compound & symmetry & case & method & D(E) averaged from about 0.2 eV below to about 0.2 eV above E$_{F}$ [states/eV per atom] \\
\hline
tetragonal Au1 Pb4 Rh1 (100) & I422, No. 97 & film 13.9 angstroms in thickness & PBEsol & 0.509 \\